DFT results

otherwise H-terminated Si0.75Ge0.25(001)-(2×1), coherently strained to Si (−1.0% strain), reaction Cl* + H* → HCl(g) (recombinative desorption) at the two atoms of one dimer (Si-Cl and Si-H), 2.36 nm² cell; ωB97M-V//r2SCAN+rVV10 with a CCSD(T) cluster correction (remark: r2SCAN+rVV10 missed its lab check on barriers; one random arrangement of the alloy; the saddle may be that of another motion); reaction barrier: 2.81 eV; reverse barrier from the adsorbed products: 0.01 eV; ΔE‡_overall, largest rise from any state to a subsequent one, desorption step included: 3.02 eV
(2×1)-reconstructed Ge(100) surface with each dimer atom capped by a single H, band of the torsion of CH3 bonded to N (4 modes per cell) at the reacting site after the step Ge-H* + Hf(NEtMe)4 → Ge-Hf(NEtMe)3* + HNEtMe, 1.3 nm² cell; rev-vdW-DF2 (remark: the product may have lower forms); intensity-weighted band centre (harmonic): 290 cm^-1
N on O's site with added F near the interface of amorphous SiO2 on amorphous InGaZnO4 (model 2), 6.4 Å into the amorphous InGaZnO4 from interface 1; r²SCAN (remark: one site in one model; its depth differs with its charge; not checked against measurements); F dissociation energy to interstitial F 7.0 Å into a-InGaZnO4, E_F at mid-gap of a-InGaZnO4: 0.51 eV; fluorine binding energy with respect to interstitial F 7.0 Å into amorphous InGaZnO4 (positive = bound), Fermi level at the conduction-band minimum of amorphous InGaZnO4: 0.51 eV
one Cu atom on free-standing monolayer h-BN with a four-atom hole (one N and its three neighbours) whose 6 rim atoms are replaced by O, at the transition state for passing through; r2SCAN+rVV10; magnitude of z relative to the sheet midplane: 0.00 Å; q_Bader(Cu): 0.19 e; atomic moment of copper by Hirshfeld analysis: 0.56 μ_B; total spin moment M_tot: 1 μ_B; shortest Cu–O interatomic distance: 2.56 Å; shortest Cu–B interatomic distance: 2.94 Å